Simulation summary

- Cs11Be3Ge4F13 (space group R3): r2SCAN D_calc 4.14 g/cc, ΔE vs. competing phases 51 meV atom⁻¹, energy of cohesion 3.93 eV atom⁻¹
- ZnAl2SeS3 (space group Pnma, #62): r2SCAN+rVV10 D_calc 3.22 g/cc, ΔE vs. competing phases 89 meV atom⁻¹, energy of cohesion 4.08 eV atom⁻¹